DFT results

With DFT-r2SCAN, we obtain for Mn at the coherent interface of Ir(111) with Ru(0001) (one solute atom per 0.77 nm², matched at 1:1 surface cells, rotated by 0°, Ru strained by 0.5% and 0.5%) (remark: not checked against measurements; an idealized interface, with no sites tried inside the Ru) a lowest segregation energy, referenced to a substitutional site in bulk Ir (negative values favour segregation) of 0.03 eV.

Calculations on an extra Si atom in amorphous Ni55W45 (relaxed from the largest voids, mean over sites) with RPBE on r2SCAN geometries (remark: not checked against measurements; a learned potential made the glass) yield a solution energy with bulk silicon as the reference state of -0.93 eV and a saddle-point energy of the lowest-barrier hop relative to bulk Si of 0.42 eV.

With DFT-PBEsol, we obtain for GaN (wurtzite), Dy content 4.17% of cation sites (stress-free, one quasi-random Ga46Dy2N48 cell, uniform polarization reversal through the layered hexagonal structure) (remark: the same calculation in r2SCAN+rVV10 missed its lab check; real films switch at far lower fields) an intrinsic coercive field from the maximum slope of the switching path, forward of 37.4 MV/cm and an intrinsic switching field from the maximum slope of the energy path, backward of 37.5 MV/cm.

Calculations on V_O in amorphous In-W-O (In:W = 5:1 at. ratio) with HSE06 (relaxed in HSE06) (remark: a learned potential made the glass; not checked against measurements; the RPA puts such levels lower in energy; single trapped electrons weren't searched, and may be lower in hybrids; leaves out sites that trap nothing; at some sites another trap is over 1 eV lower) yield a site-to-site standard deviation of the +2/0 thermodynamic transition level of 0.49 eV, a standard deviation among sites of the charge-state transition level (+2/0), after any energetically downhill hop in either charge state of 0.47 eV and a standard deviation across sites of the ε(+2/0) level, with the +2 and 0 states at the same site of 0.47 eV.

With HSE06 ΔSCF on r2SCAN+rVV10 geometries, we obtain for a surface O atom (bonded to 2 Zn, and to Zn of the adsorbate; 0.2 Å above the adsorbate-free surface's top heavy atom) beside the adsorbed product of the step O-ZnMe* + H2O → O-Zn(OH)* + CH4 (earlier: ZnMe2 binds at O-H and loses Me as CH4) on hydroxyl-covered wurtzite-type ZnO(0001) bearing 5.6 bridge-bonded OH groups per square nanometer (coverage 0.92 per nm²) (remark: its lab check passed, but had no case like this; the slab has an unscreened polarization field; the slab's own field lowers the top's lines by roughly 0.2 eV against the substrate's; the product may have lower forms) an E_B(O 1s) (adsorbate-free surface E_vac = 0, calibrated to one experimental line) of 532.46 eV and an O 1s binding energy shift relative to the substrate peak of -0.65 eV.

With RPBE//rev-vdW-DF2, we obtain for CoH adsorbed on Co/Si-terminated CoSi2(110) (remark: the same calculation in rev-vdW-DF2 missed its lab check) a ΔE_form with Co(s) and H2(g) as reference states of -1.25 eV.

Calculations on GaN (space group P63mc) doped with 1.2×10²¹ cm⁻³ Sn (2.78% of the N sublattice) (periodic array of neutral dopants, at the undoped r2SCAN lattice, no spin-orbit coupling) with HSE06 on r2SCAN geometries (remark: not checked against measurements) yield a computed average energy of the next-to-lowest majority-spin dopant-induced band in the gap, from the valence band edge of 1.66 eV, a computed E_min − E_VBM of the second-lowest majority-spin impurity band in the gap of 1.43 eV, a computed E_top of the second-lowest majority-spin gap impurity band, referenced to E_V of 1.92 eV, an occupation of the second-lowest majority-spin in-gap impurity band of 100 %, a Sn character of the second-lowest majority-spin impurity band in the band gap of 35 % and a projected weight on the tin dopant's neighbours of the second-lowest majority-spin impurity band in the band gap of 23 %.

With DFT-r2SCAN, we obtain for an O atom (bonded to 1 In, 1 Ga and 1 Zn; 2.91 Å from the defect) at an O vacancy with one H 2.9 Å away (charge -1; as H on metal; the missing O was bonded to 1 Ga and 3 Zn; the metals nearest to the vacant site are Zn at 1.7 Å, Ga at 1.7 Å, Zn at 1.7 Å, Zn at 2.6 Å and Zn at 2.9 Å) in amorphous InGaZnO_x (In/Ga/Zn molar ratio 1/3/6) (remark: such values missed their lab check; a learned potential made the glass; metals trap two of the electrons, and in HSE06 such forms are almost never as stable as charge +1) a ¹⁷O NMR quadrupolar coupling parameter C_Q of 4.84 MHz and an electric-field-gradient (EFG) asymmetry η of 0.46.